Relaxed structures from a DFT study of an As vacancy near the interface of Al2O3 on As-terminated GaAs(001)

They can include metastable forms and reference structures, such as a clean host or a free molecule. Learned potentials proposed many of the starting structures, and made any amorphous part.

A periodic cell (Al112As111Ga96H8O156, net moment 1 μB), relaxed in HSE06:
483
Lattice="11.3358 11.3358 0 -11.3358 11.3358 0 -0.0883 -0.3394 31.3893" pbc="T T T"
As -1.709 3.474 0.034
As -1.715 14.815 0.041
As 1.104 6.524 0.253
As -3.81 7.33 0.313
As -7.719 14.87 0.264
As 3.583 14.88 0.289
As 1.094 17.857 0.267
As -3.807 18.663 0.317
As -10.483 11.736 0.386
As 0.852 11.762 0.384
H 0.029 5.475 0.499
H 0.019 16.802 0.494
As -1.029 10.048 0.564
As -1.028 21.356 0.562
As -6.485 10.157 0.739
As 4.849 10.16 0.747
As -4.786 11.933 0.915
As 6.551 11.931 0.928
Ga -2.764 5.293 1.389
Ga -2.783 16.621 1.407
Ga -0.179 2.532 1.629
Ga 2.695 5.286 1.689
Ga -0.195 13.887 1.651
Ga 5.357 14.032 1.747
Ga 2.654 16.623 1.732
Ga 0.028 8.084 1.791
Ga -5.965 14.029 1.751
Ga 0.017 19.393 1.822
Ga -5.455 8.181 1.883
Ga 5.883 8.181 1.884
Ga -8.591 11.02 1.883
Ga 2.742 11.036 1.877
Ga 8.559 10.934 2.093
Ga -2.78 10.964 2.091
As 4.218 6.752 3.047
As -4.28 15.318 3.017
As 7.063 15.318 2.992
As -1.495 6.688 3.108
As -1.526 18.011 3.142
As 4.215 18.081 3.057
As 1.321 3.857 3.153
As 1.426 9.502 3.239
As 1.247 15.221 3.221
As 1.427 20.82 3.248
As -7.22 12.507 3.276
As -1.425 12.528 3.316
As 4.102 12.527 3.276
As 9.926 12.501 3.295
As -4.204 9.545 3.456
As 7.127 9.529 3.474
Ga -5.714 16.678 4.512
Ga 5.641 16.669 4.499
Ga -0.064 5.305 4.556
Ga 2.858 8.095 4.614
Ga -0.011 10.991 4.627
Ga 5.592 11.066 4.649
Ga -2.946 13.933 4.632
Ga 8.403 13.92 4.576
Ga 2.841 19.402 4.63
Ga -0.008 22.308 4.636
Ga -2.786 8.047 4.71
Ga -5.751 11.045 4.669
Ga -8.62 13.881 4.695
Ga 2.686 13.896 4.692
Ga -0.188 16.626 4.682
Ga -2.804 19.359 4.761
As -1.478 3.933 6.026
As -4.305 6.683 6.041
As 1.399 6.692 5.993
As -7.135 9.554 6.038
As 4.184 9.614 6.021
As -4.312 12.465 6.048
As 7.045 12.469 6.028
As -7.09 15.274 6.011
As 4.215 15.297 6
As 1.36 18.02 6.023
As -1.396 9.55 6.053
As -9.965 12.391 6.082
As 1.33 12.428 6.091
As -4.35 18.007 6.09
As -1.413 20.89 6.066
As -1.707 15.339 6.231
Ga 2.832 5.331 7.441
Ga -5.699 8.149 7.442
Ga 0.024 8.126 7.439
Ga 5.61 8.206 7.416
Ga -2.892 10.973 7.403
Ga 8.472 11.007 7.438
Ga -0.121 13.886 7.437
Ga 5.619 13.875 7.435
Ga -0.058 2.495 7.452
Ga -2.877 5.309 7.478
Ga -8.528 10.976 7.481
Ga 2.785 11.015 7.479
Ga -5.6 13.972 7.535
Ga 2.8 16.664 7.466
Ga -0.022 19.451 7.463
Ga -3.329 16.599 7.883
As 4.277 6.739 8.844
As -7.07 12.437 8.83
As -1.431 12.354 8.844
As 1.41 3.893 8.851
As -1.425 6.737 8.851
As 1.43 9.522 8.873
As -4.267 9.555 8.856
As 7.069 9.58 8.858
As 4.235 12.436 8.861
As 9.881 12.416 8.88
As 1.368 15.232 8.865
As 7.042 15.24 8.891
As -1.506 18.061 8.858
As 4.215 18.093 8.879
As 1.383 20.876 8.883
Ga -5.294 16.654 9.9
Ga -5.688 11.001 10.242
Ga -0.044 16.685 10.246
Ga -0.017 5.304 10.263
Ga -2.841 8.137 10.278
Ga 2.865 8.127 10.309
Ga -0.001 10.911 10.292
Ga 5.681 11.031 10.273
Ga -8.456 13.845 10.275
Ga 2.808 13.832 10.287
Ga 8.467 13.829 10.308
Ga 5.646 16.688 10.29
Ga -2.806 19.532 10.31
Ga 2.802 19.495 10.318
Ga -0.012 22.324 10.279
Ga -2.637 13.568 10.533
As -6.892 15.338 11.483
As -1.478 3.952 11.704
As -4.242 6.732 11.722
As 1.421 6.695 11.686
As -1.451 9.538 11.726
As -7.096 9.611 11.683
As 4.256 9.615 11.677
As -9.905 12.406 11.654
As 1.399 12.367 11.668
As 7.09 12.412 11.749
As -1.49 15.322 11.714
As 4.229 15.279 11.695
As 1.376 18.048 11.712
As -4.22 18.076 11.678
As -1.439 20.949 11.738
As -4.285 12.351 11.774
Ga -0.052 2.464 13.002
Ga 2.937 5.3 13.032
Ga 5.716 8.217 13.042
Ga -0.073 13.772 13.017
Ga -0.042 8.064 13.099
Ga -5.643 8.219 13.062
Ga -8.492 11.028 13.125
Ga 2.851 11.006 13.133
Ga 5.694 13.909 13.101
Ga -5.646 13.954 13.067
Ga 2.805 16.655 13.15
Ga -0.071 19.445 13.105
Ga -2.876 5.326 13.236
Ga -2.816 10.938 13.234
Ga 8.508 11.006 13.22
Ga -2.911 16.704 13.249
As 1.449 3.793 14.361
As 1.393 9.496 14.446
As 1.362 15.114 14.429
As 1.391 20.853 14.449
As 4.333 6.809 14.459
As 9.976 12.449 14.545
As -7.058 12.55 14.457
As 4.263 12.529 14.483
As 4.301 18.149 14.484
As -4.297 9.53 14.625
As 7.053 9.551 14.606
As -1.377 12.419 14.55
As -1.413 6.728 14.654
As -4.284 15.227 14.681
As 7.049 15.225 14.684
As -1.423 18.081 14.662
Ga -0.051 5.04 15.849
Ga 2.859 8.17 15.87
Ga 0.123 10.956 15.915
Ga 5.674 11.14 15.905
Ga -5.661 11.156 15.893
Ga -0.109 16.385 15.898
Ga 2.844 19.527 15.888
Ga 0.122 22.321 15.91
Ga -8.519 13.847 15.97
Ga 2.798 13.831 15.986
Ga -5.826 16.659 16.014
Ga 5.499 16.652 16.014
Ga -2.78 8.217 16.131
Ga -2.791 13.77 16.095
Ga 8.559 13.778 16.095
Ga -2.789 19.578 16.127
As 1.962 6.074 16.971
As 1.937 17.417 16.977
As -7.636 10.224 17.132
As -1.781 10.175 17.146
As 3.701 10.2 17.139
As 9.56 10.19 17.145
As 3.707 4.371 17.421
As 1.882 11.927 17.393
As -9.451 11.954 17.387
As 3.684 15.706 17.418
As -1.153 3.607 17.476
As -4.263 6.669 17.509
As -1.192 14.933 17.504
As -4.266 18.022 17.509
As -4.291 12.364 17.556
As 7.05 12.367 17.555
H -5.384 13.448 17.741
H 5.953 13.449 17.739
H 1.492 6.352 18.379
H 1.474 17.684 18.391
Al -2.598 5.201 18.576
Al -2.623 16.543 18.59
Al -1.303 9.841 19.414
Al -1.302 21.178 19.411
Al -7.101 10.256 19.484
Al 4.233 10.252 19.491
O -1.591 6.11 19.702
Al -4.941 7.383 19.721
Al 6.391 7.385 19.725
O -1.592 17.445 19.7
O -0.444 8.332 19.955
O -6.281 8.717 19.992
O 5.054 8.717 20.001
O -0.443 19.668 19.952
O -3.123 4.313 20.13
O -2.932 10.127 20.121
O 8.405 10.124 20.12
O -6.03 11.614 20.09
O 5.303 11.613 20.089
O 2.226 7.475 20.243
O -8.767 10.296 20.167
O 2.568 10.295 20.174
O -3.14 15.665 20.15
O 2.228 18.812 20.242
Al -4.065 11.46 20.282
Al 7.272 11.458 20.275
O -8.608 13.316 20.273
O 2.728 13.315 20.271
Al 1.182 9.066 20.398
O 0.061 10.648 20.419
Al -9.854 11.898 20.418
Al 1.482 11.896 20.42
O -5.855 14.574 20.427
O 5.483 14.576 20.424
Al 1.183 20.403 20.395
O 0.063 21.985 20.416
O -6.21 6.25 20.458
O 5.123 6.25 20.459
O 0.262 1.954 20.613
O 0.361 4.624 20.632
O -3.076 12.932 20.566
O 8.263 12.927 20.566
Al -6.892 13.12 20.579
Al 4.445 13.12 20.577
O 0.262 13.289 20.612
O 0.362 15.959 20.631
Al -7.397 7.546 20.702
Al 3.936 7.544 20.705
O 2.845 4.67 20.82
Al 1.553 5.896 20.808
O -3.596 7.743 20.793
O 7.74 7.741 20.794
Al -4.084 14.4 20.813
Al 7.256 14.397 20.805
O 2.846 16.006 20.818
Al 1.554 17.232 20.804
Al -1.445 4.755 20.928
Al -1.747 7.418 20.921
Al 1.535 14.592 20.95
Al -1.445 16.092 20.927
Al -1.746 18.755 20.919
Al 1.535 3.256 20.95
Al 4.595 4.688 21.139
Al 4.596 16.023 21.139
Al -1.348 1.656 21.291
Al -1.349 12.992 21.29
Al -3.464 9.236 21.857
Al 7.872 9.236 21.855
O -1.641 3.264 22.068
O -1.733 8.898 22.147
O -4.128 10.916 22.115
O 7.207 10.916 22.112
O -1.641 14.601 22.067
O -1.732 20.234 22.145
O -1.601 6.051 22.179
O 1.057 9.044 22.172
O -1.596 17.389 22.177
O 1.059 20.38 22.169
O -9.556 11.949 22.286
O 1.78 11.951 22.288
O -6.931 13.028 22.349
O 4.405 13.03 22.347
O -7.567 7.72 22.436
O 3.766 7.72 22.439
Al -0.405 10.117 22.384
Al -0.404 21.452 22.382
O 1.331 6.361 22.522
O -1.187 11.736 22.5
O 10.15 11.734 22.5
O 1.333 17.697 22.518
O -4.323 14.241 22.59
O 7.013 14.243 22.583
O 1.477 3.436 22.896
O 1.477 14.772 22.895
O -6.485 15.852 22.856
O 4.851 15.851 22.856
Al 2.075 7.909 23.018
O -7.196 10.238 22.958
O 4.14 10.239 22.959
Al -7.926 11.723 23.026
Al 3.411 11.725 23.027
Al 2.077 19.245 23.014
O -4.654 8.523 23.169
O 6.681 8.524 23.168
Al -6.395 8.808 23.271
Al 4.941 8.809 23.27
Al -2.768 3.059 23.414
Al -5.885 13.946 23.44
Al 5.452 13.95 23.438
Al -2.766 14.395 23.416
Al 1.345 1.789 23.571
Al 1.346 13.126 23.573
Al 1.309 5.05 23.712
Al -3.817 11.559 23.745
Al 7.517 11.558 23.741
Al 1.31 16.387 23.708
Al -1.802 5.928 23.904
Al -1.8 17.266 23.901
O -0.133 10.323 24.189
O -2.693 12.881 24.227
O 8.641 12.88 24.223
O -0.134 21.656 24.187
O -2.851 4.504 24.366
O -5.315 12.27 24.362
O 6.021 12.27 24.361
O -2.847 15.842 24.365
O -2.582 7.388 24.461
Al -1.285 11.74 24.534
Al 10.049 11.739 24.53
O -8.593 12.465 24.497
O 2.744 12.468 24.498
O -2.581 18.724 24.459
O -0.03 1.788 24.614
Al 4.604 5.049 24.591
O 2.763 5.593 24.59
O -2.677 10.414 24.56
O 8.658 10.414 24.558
O -0.028 13.125 24.617
Al 4.604 16.383 24.592
O 2.763 16.928 24.588
O -0.24 5.359 24.654
O 2.061 8.478 24.672
O -0.238 16.696 24.651
O 2.061 19.812 24.669
Al -4.593 7.664 24.819
Al 6.743 7.666 24.817
O -6.405 8.241 24.94
O 4.931 8.242 24.939
O -6.369 14.652 24.95
O -5.052 5.933 25.02
O 4.973 14.653 24.951
O -5.05 17.27 25.017
Al -2.218 8.887 25.337
Al -2.216 20.223 25.334
Al 0.78 9.514 25.397
Al 0.781 20.848 25.395
Al -3.842 4.888 25.834
Al -7.852 9.003 25.803
Al 3.485 9.005 25.803
Al -3.839 16.227 25.832
O -7.085 10.596 25.946
O 4.25 10.598 25.948
Al -5.725 11.702 25.993
Al 5.612 11.703 25.993
Al -8.477 11.875 26.182
Al 2.858 11.877 26.182
O -3.758 8.515 26.264
O 7.579 8.516 26.262
O -0.607 8.749 26.29
O -0.605 20.083 26.288
Al -0.016 1.974 26.393
Al 2.738 6.027 26.378
O -9.416 10.336 26.385
O 1.918 10.339 26.387
Al -0.015 13.312 26.398
Al 2.735 17.363 26.375
O 4.154 5.033 26.478
Al -0.513 5.111 26.493
O -1.03 11.846 26.506
O 10.306 11.845 26.506
Al -0.513 16.448 26.487
O 4.148 16.365 26.479
O -2.35 5.606 26.603
O -2.347 16.945 26.602
Al -6.597 14.719 26.725
Al 4.738 14.718 26.728
O 1.709 1.857 26.821
O -6.877 12.849 26.832
O 4.459 12.851 26.834
O 1.71 13.196 26.823
O -4.354 11.392 26.927
O 6.98 11.394 26.931
O -0.714 3.456 26.967
O 1.142 5.607 26.955
O 3.17 7.68 26.961
O -0.714 14.795 26.965
O -4.778 15.171 26.96
O 6.554 15.172 26.966
O 1.14 16.944 26.954
O 3.169 19.014 26.96
Al -3.618 8.397 27.991
Al 7.72 8.399 27.988
Al -0.22 8.684 28.107
Al -0.218 20.02 28.105
Al -1.006 11.647 28.276
Al 10.331 11.646 28.275
Al -2.507 5.643 28.379
O -7.562 14.487 28.415
O 3.77 14.485 28.427
Al -2.504 16.982 28.379
O -3.911 6.733 28.492
O -3.907 18.072 28.493
Al 1.723 2.35 28.564
O -0.785 5.505 28.638
O -1.927 8.602 28.621
Al -4.397 11.465 28.639
Al 6.939 11.461 28.644
Al 1.726 13.689 28.566
O -0.784 16.843 28.645
O -1.924 19.938 28.617
O -0.126 1.764 28.725
O 1.04 7.617 28.672
O 0.195 10.338 28.667
Al -6.887 12.732 28.738
Al 4.448 12.728 28.739
O -0.128 13.103 28.722
Al -4.526 14.907 28.732
Al 6.805 14.906 28.739
O 1.041 18.952 28.674
O 0.197 21.674 28.664
Al 2.958 7.709 28.754
Al 2.959 19.043 28.754
O -2.863 4.02 28.882
Al 1.051 5.735 28.888
O -2.858 15.356 28.878
Al 1.049 17.072 28.886
O -6.195 11.095 28.996
O 5.14 11.091 29
O -5.099 13.264 28.982
O 6.234 13.262 28.989
Al -0.781 3.532 29.06
O 1.071 3.891 29.133
O 2.913 5.898 29.06
O -2.535 11.347 29.107
O 8.804 11.346 29.11
O -8.67 12.226 29.07
O 2.665 12.225 29.071
Al -0.784 14.87 29.062
O 1.069 15.229 29.135
O 2.908 17.234 29.067
O -4.225 9.533 29.214
O 7.115 9.534 29.215
O -6.499 7.791 29.288
O 4.836 7.795 29.292
O -8.398 9.428 29.373
O 2.933 9.427 29.379
O -5.67 16.2 29.395
O 5.656 16.194 29.407
Al 3.907 4.49 29.623
Al -9.586 10.747 29.561
Al 1.747 10.75 29.564
Al 3.895 15.825 29.636
Al -5.234 6.572 29.74
Al 6.106 6.576 29.74
Al -6.586 9.546 29.738
Al 4.743 9.547 29.746
Al -2.542 9.73 29.956
Al 8.799 9.726 29.955
H 6.855 11.747 30.863
H -4.482 11.754 30.852

A periodic cell (Al112As111Ga96H8O156, charge -1), relaxed in HSE06:
483
Lattice="11.3358 11.3358 0 -11.3358 11.3358 0 -0.0883 -0.3394 31.3893" pbc="T T T"
As -1.654 3.475 0.068
As -1.712 14.817 0.054
As 1.143 6.519 0.271
As -3.8 7.328 0.322
As -7.699 14.872 0.277
As 3.585 14.885 0.292
As 1.1 17.865 0.272
As -3.799 18.663 0.324
As -10.463 11.745 0.396
As 0.857 11.758 0.394
H 0.073 5.462 0.507
H 0.019 16.815 0.496
As -1.02 10.041 0.574
As -1.012 21.367 0.566
As -6.474 10.165 0.752
As 4.861 10.151 0.757
As -4.769 11.936 0.926
As 6.555 11.935 0.926
Ga -2.744 5.289 1.401
Ga -2.778 16.623 1.43
Ga -0.11 2.551 1.678
Ga 2.729 5.284 1.724
Ga -0.196 13.886 1.671
Ga 2.653 16.624 1.741
Ga 0.046 8.073 1.799
Ga -5.942 14.034 1.772
Ga 5.358 14.035 1.751
Ga 0.028 19.403 1.832
Ga -5.447 8.184 1.895
Ga 5.902 8.172 1.911
Ga -8.576 11.033 1.907
Ga 2.752 11.029 1.882
Ga -2.769 10.962 2.108
Ga 8.578 10.96 2.089
As -4.264 15.317 3.048
As 7.068 15.32 2.994
As -1.466 6.66 3.112
As 4.257 6.725 3.094
As 4.218 18.081 3.061
As 1.42 3.843 3.235
As 1.444 9.489 3.244
As 1.241 15.23 3.231
As -1.517 18.026 3.152
As -7.185 12.508 3.304
As -1.417 12.523 3.337
As 4.1 12.535 3.276
As 9.948 12.519 3.303
As 1.439 20.828 3.259
As -4.185 9.533 3.47
As 7.143 9.56 3.468
Ga 5.637 16.663 4.508
Ga -0.022 5.293 4.576
Ga 2.877 8.085 4.626
Ga 0.002 10.973 4.635
Ga 8.413 13.931 4.584
Ga -5.683 16.647 4.599
Ga 2.845 19.398 4.64
Ga 0.023 22.338 4.646
Ga -2.772 8.011 4.706
Ga -5.732 11.031 4.694
Ga 5.595 11.083 4.65
Ga -2.934 13.933 4.672
Ga 2.676 13.894 4.699
Ga -0.203 16.626 4.706
Ga -8.466 13.901 4.828
Ga -2.783 19.406 4.756
As -1.46 3.932 6.036
As -4.304 6.67 6.046
As 1.456 6.653 6.015
As -7.126 9.539 6.05
As -1.356 9.481 6.035
As 4.177 9.64 6.019
As 7.046 12.485 6.031
As 4.201 15.298 6.006
As 1.356 18.025 6.031
As -9.925 12.405 6.101
As -4.258 12.406 6.071
As 1.315 12.434 6.095
As -4.33 18.079 6.082
As -1.393 20.927 6.07
As -6.855 15.189 6.238
As -1.728 15.367 6.266
Ga 0.062 8.088 7.449
Ga 5.603 8.244 7.417
Ga -2.813 10.913 7.393
Ga 8.476 11.028 7.444
Ga 5.608 13.881 7.442
Ga -0.034 2.501 7.468
Ga -2.871 5.302 7.486
Ga 2.915 5.295 7.463
Ga -5.691 8.136 7.463
Ga -8.507 10.97 7.495
Ga 2.767 11.025 7.483
Ga -0.173 13.853 7.455
Ga 2.772 16.651 7.482
Ga -0.009 19.482 7.465
Ga -5.236 13.752 7.91
Ga -3.335 16.748 7.924
As 1.433 3.896 8.864
As -1.421 6.727 8.859
As 4.256 6.802 8.857
As 1.398 9.547 8.879
As -4.27 9.552 8.863
As 7.063 9.613 8.863
As -7.062 12.383 8.887
As -1.496 12.356 8.861
As 4.214 12.45 8.866
As 9.89 12.428 8.888
As 1.318 15.23 8.867
As 7.037 15.24 8.897
As -1.484 18.121 8.876
As 4.201 18.078 8.882
As 1.394 20.884 8.896
Ga -3.295 13.72 9.897
Ga -5.273 16.78 9.886
Ga -0.01 5.301 10.27
Ga -2.854 8.13 10.277
Ga 2.833 8.168 10.311
Ga -5.717 10.94 10.325
Ga -0.063 10.941 10.277
Ga 5.662 11.051 10.278
Ga 2.763 13.836 10.285
Ga 8.465 13.834 10.315
Ga -8.432 13.851 10.291
Ga -0.15 16.625 10.279
Ga 5.629 16.678 10.3
Ga 2.764 19.449 10.328
Ga -2.81 19.573 10.319
Ga -0.004 22.335 10.289
As -1.746 15.189 11.486
As -6.866 15.362 11.468
As -1.478 3.95 11.712
As -4.253 6.719 11.728
As 1.417 6.704 11.69
As -7.141 9.541 11.714
As -1.469 9.533 11.724
As 4.228 9.645 11.682
As -9.895 12.41 11.665
As -4.278 12.35 11.717
As 1.343 12.38 11.662
As 4.199 15.274 11.697
As 1.317 18.006 11.704
As -4.23 18.134 11.694
As 7.079 12.422 11.756
As -1.438 20.971 11.752
Ga -0.241 13.797 12.89
Ga -0.052 2.461 13.009
Ga 2.944 5.3 13.017
Ga 5.689 8.251 13.048
Ga -5.645 13.911 13.024
Ga -0.062 8.066 13.094
Ga -5.662 8.185 13.085
Ga -8.503 11.008 13.137
Ga 2.805 11.03 13.124
Ga 5.67 13.913 13.102
Ga 2.755 16.636 13.15
Ga -0.093 19.429 13.106
Ga -2.886 5.319 13.243
Ga -2.852 10.959 13.19
Ga 8.496 11.017 13.228
Ga -2.908 16.645 13.15
As 1.445 3.8 14.361
As 1.37 9.502 14.444
As 1.262 15.09 14.358
As 4.321 6.817 14.457
As -1.415 12.423 14.525
As -7.07 12.545 14.453
As 4.232 12.536 14.48
As 4.266 18.121 14.493
As 1.367 20.839 14.455
As -4.312 9.532 14.611
As 7.031 9.569 14.614
As 9.968 12.453 14.556
As -4.302 15.219 14.643
As -1.469 18.049 14.621
As -1.425 6.727 14.658
As 7.03 15.22 14.692
Ga -0.058 5.041 15.849
Ga 2.839 8.172 15.863
Ga 0.09 10.97 15.895
Ga -5.678 11.146 15.889
Ga 5.644 11.153 15.91
Ga 2.721 13.833 15.937
Ga -0.146 16.376 15.871
Ga 2.818 19.513 15.893
Ga 0.104 22.311 15.915
Ga -8.528 13.842 15.966
Ga -5.833 16.646 15.988
Ga 5.463 16.631 16.024
Ga -2.804 8.223 16.118
Ga -2.822 13.774 16.073
Ga 8.549 13.781 16.101
Ga -2.81 19.555 16.101
As 1.956 6.07 16.975
As 1.895 17.402 16.969
As -7.653 10.214 17.132
As -1.802 10.178 17.141
As 3.672 10.208 17.137
As 9.543 10.162 17.138
As 3.703 4.366 17.413
As -9.466 11.947 17.391
As 1.848 11.932 17.388
As 3.626 15.678 17.397
As -1.163 3.611 17.481
As -4.283 6.662 17.508
As -1.217 14.926 17.492
As -4.28 18.011 17.503
As -4.31 12.359 17.556
As 7.041 12.364 17.565
H -5.411 13.434 17.75
H 5.955 13.452 17.768
H 1.484 6.34 18.387
H 1.424 17.65 18.386
Al -2.61 5.206 18.576
Al -2.631 16.54 18.585
Al -1.305 9.843 19.404
Al -1.305 21.175 19.403
Al -7.106 10.256 19.479
Al 4.225 10.256 19.482
O -1.598 6.113 19.702
Al -4.945 7.383 19.718
Al 6.388 7.385 19.716
O -1.6 17.445 19.698
O -0.447 8.335 19.954
O -6.284 8.719 19.993
O 5.05 8.721 19.995
O -0.445 19.667 19.954
O -3.13 4.319 20.137
O -2.93 10.129 20.124
O 8.406 10.129 20.122
O -6.04 11.613 20.093
O 5.294 11.615 20.09
O 2.224 7.48 20.247
O -8.769 10.296 20.172
O 2.563 10.299 20.176
O -3.146 15.668 20.155
O 2.226 18.814 20.239
Al -4.067 11.463 20.262
Al 7.27 11.464 20.26
O -8.61 13.319 20.274
O 2.724 13.316 20.274
Al 1.178 9.069 20.398
O 0.056 10.65 20.42
Al -9.857 11.899 20.408
Al 1.477 11.899 20.414
O -5.858 14.576 20.43
O 5.478 14.578 20.429
Al 1.181 20.403 20.394
O 0.059 21.984 20.415
O -6.215 6.25 20.46
O 5.121 6.253 20.461
O 0.259 1.956 20.613
O 0.358 4.627 20.634
O -3.078 12.933 20.566
O 8.26 12.932 20.568
Al -6.895 13.121 20.578
Al 4.441 13.122 20.577
O 0.258 13.291 20.614
O 0.357 15.961 20.632
Al -7.4 7.548 20.7
Al 3.935 7.549 20.703
O 2.843 4.673 20.821
Al 1.552 5.9 20.806
O -3.601 7.745 20.794
O 7.735 7.746 20.79
Al -4.087 14.4 20.814
Al 7.252 14.4 20.808
O 2.843 16.007 20.821
Al 1.552 17.234 20.799
Al 1.532 3.259 20.949
Al -1.448 4.758 20.925
Al -1.751 7.422 20.92
Al 1.531 14.594 20.948
Al -1.451 16.093 20.924
Al -1.752 18.756 20.916
Al 4.593 4.69 21.14
Al 4.592 16.026 21.143
Al -1.351 1.658 21.291
Al -1.353 12.993 21.29
Al 7.87 9.242 21.848
Al -3.466 9.242 21.852
O -1.642 3.268 22.069
O -1.737 8.899 22.149
O -4.131 10.92 22.111
O 7.204 10.92 22.109
O -1.643 14.602 22.068
O -1.736 20.235 22.145
O -1.602 6.054 22.178
O 1.054 9.046 22.172
O -1.6 17.39 22.175
O 1.057 20.381 22.168
O -9.558 11.951 22.284
O 1.777 11.952 22.288
O -6.932 13.028 22.35
O 4.403 13.032 22.349
O -7.567 7.722 22.436
O 3.767 7.725 22.438
Al -0.41 10.119 22.382
Al -0.408 21.453 22.378
O 1.333 6.363 22.522
O -1.19 11.738 22.503
O 10.149 11.736 22.501
O 1.335 17.698 22.517
O -4.325 14.243 22.592
O 7.012 14.248 22.587
O 1.476 3.437 22.897
O 1.475 14.773 22.896
O -6.488 15.854 22.858
O 4.848 15.854 22.861
Al 2.075 7.913 23.016
O -7.201 10.237 22.973
O 4.135 10.241 22.972
Al -7.929 11.723 23.024
Al 3.407 11.728 23.026
Al 2.076 19.248 23.012
O -4.653 8.526 23.172
O 6.682 8.527 23.169
Al -6.394 8.807 23.272
Al 4.942 8.811 23.272
Al -2.768 3.063 23.415
Al -5.886 13.945 23.442
Al 5.452 13.95 23.442
Al -2.768 14.397 23.416
Al 1.345 1.79 23.569
Al 1.344 13.128 23.573
Al 1.311 5.053 23.712
Al -3.818 11.56 23.74
Al 7.517 11.56 23.738
Al 1.312 16.39 23.707
Al -1.799 5.93 23.904
Al -1.799 17.268 23.9
O -0.137 10.321 24.189
O -2.694 12.883 24.227
O 8.642 12.883 24.223
O -0.136 21.655 24.186
O -2.846 4.507 24.371
O -5.314 12.27 24.364
O 6.022 12.271 24.363
O -2.845 15.844 24.368
O -2.578 7.388 24.467
Al -1.287 11.741 24.534
Al 10.049 11.74 24.53
O -8.593 12.466 24.497
O 2.743 12.472 24.499
O -2.579 18.726 24.462
O -0.028 1.787 24.614
Al 4.605 5.049 24.593
O 2.763 5.592 24.595
O -2.679 10.416 24.563
O 8.657 10.418 24.56
O -0.029 13.124 24.619
Al 4.605 16.385 24.597
O -0.237 16.699 24.65
O 2.763 16.928 24.593
O -0.237 5.361 24.654
O 2.06 8.477 24.672
O 2.06 19.81 24.669
Al -4.592 7.667 24.823
Al 6.744 7.669 24.819
O -6.405 8.239 24.941
O 4.932 8.244 24.941
O -5.048 5.935 25.026
O -6.365 14.654 24.952
O 4.978 14.655 24.956
O -5.047 17.272 25.021
Al -2.215 8.89 25.34
Al -2.214 20.227 25.336
Al 0.78 9.515 25.396
Al 0.781 20.849 25.392
Al -3.836 4.892 25.841
Al -7.852 9.006 25.803
Al 3.485 9.007 25.804
Al -3.835 16.23 25.836
O -7.081 10.596 25.953
O 4.252 10.6 25.953
Al -5.72 11.702 25.997
Al 5.614 11.705 25.997
Al -8.473 11.876 26.182
Al 2.859 11.879 26.183
O -3.754 8.515 26.27
O 7.582 8.518 26.266
O -0.605 8.752 26.294
O -0.603 20.087 26.29
Al -0.011 1.975 26.393
Al 2.739 6.028 26.384
O -9.413 10.336 26.38
O 1.92 10.341 26.383
Al -0.015 13.312 26.399
Al 2.736 17.365 26.381
O 4.156 5.034 26.479
Al -0.51 5.108 26.493
O -1.028 11.847 26.511
O 10.31 11.847 26.51
Al -0.511 16.447 26.486
O 4.151 16.368 26.482
O -2.343 5.603 26.616
O -2.342 16.947 26.607
Al -6.592 14.72 26.729
Al 4.742 14.721 26.734
O 1.713 1.856 26.823
O -6.872 12.85 26.834
O 4.461 12.853 26.837
O 1.711 13.195 26.827
O -4.351 11.393 26.934
O 6.982 11.397 26.935
O -0.706 3.456 26.968
O 1.141 5.61 26.96
O 3.171 7.683 26.963
O -0.711 14.796 26.965
O -4.773 15.173 26.963
O 6.56 15.177 26.973
O 1.139 16.948 26.958
O 3.172 19.017 26.963
Al -3.611 8.394 27.997
Al 7.726 8.402 27.993
Al -0.214 8.686 28.113
Al -0.212 20.026 28.108
Al -1.002 11.647 28.281
Al 10.337 11.651 28.281
Al -2.499 5.637 28.395
O -7.552 14.489 28.418
O 3.778 14.488 28.429
Al -2.5 16.983 28.385
O -3.904 6.73 28.5
O -3.902 18.076 28.499
Al 1.728 2.349 28.567
O -1.92 8.602 28.627
Al -4.391 11.463 28.647
Al 6.942 11.462 28.649
Al 1.722 13.687 28.571
O -1.919 19.944 28.62
O -0.119 1.767 28.734
O -0.778 5.499 28.661
O 1.044 7.616 28.679
O 0.202 10.341 28.67
Al -6.88 12.732 28.744
Al 4.451 12.73 28.744
O -0.128 13.106 28.728
Al -4.521 14.909 28.737
Al 6.808 14.908 28.747
O -0.782 16.844 28.657
O 1.045 18.956 28.676
O 0.205 21.679 28.668
Al 2.964 7.71 28.758
Al 2.964 19.046 28.758
O -2.859 4.016 28.904
Al 1.058 5.735 28.896
O -2.853 15.357 28.882
Al 1.051 17.075 28.893
O -6.189 11.095 29.004
O 5.142 11.093 29.005
O -5.093 13.264 28.985
O 6.236 13.263 28.993
Al -0.767 3.533 29.085
O 1.085 3.891 29.137
O 2.921 5.897 29.056
O -2.53 11.344 29.113
O 8.809 11.35 29.113
O -8.663 12.227 29.072
O 2.667 12.227 29.075
Al -0.782 14.874 29.078
O 1.073 15.23 29.138
O 2.911 17.236 29.064
O -4.22 9.531 29.219
O 7.122 9.538 29.218
O -6.494 7.792 29.297
O 4.841 7.797 29.296
O -8.392 9.429 29.38
O 2.936 9.428 29.384
O -5.665 16.203 29.398
O 5.66 16.197 29.413
Al 3.914 4.49 29.63
Al -9.578 10.75 29.572
Al 1.75 10.751 29.576
Al 3.898 15.828 29.641
Al 6.111 6.579 29.749
Al -5.227 6.573 29.75
Al -6.581 9.547 29.75
Al 4.745 9.549 29.755
Al -2.537 9.727 29.967
Al 8.805 9.731 29.962
H -4.462 11.746 30.86
H 6.849 11.755 30.859
